Simulation summary

rearranged configuration of clean monoclinic ZrO₂(001) after F-for-O substitution (11.2 O nm⁻², 2 F per O), 1.07 nm² cell | r2SCAN+rVV10 (remark: a rebuilt layer, which a real surface needn't reach) | highest occupied level of the slab's upper half (relative to vacuum) -8.03 eV | lowest unoccupied level of the slab's upper half (relative to vacuum) -3.49 eV
initially clean Si(111)-(2×2) adatom–rest-atom surface after adsorption of 5.2 F atoms per nm², 1.53 nm² cell | r2SCAN+rVV10 (remark: a rebuilt layer, which a real surface needn't reach; this method missed its lab check on level shifts) | highest occupied level of the slab's upper half (relative to vacuum) -5.97 eV | lowest unoccupied level of the slab's upper half (relative to vacuum) -4.87 eV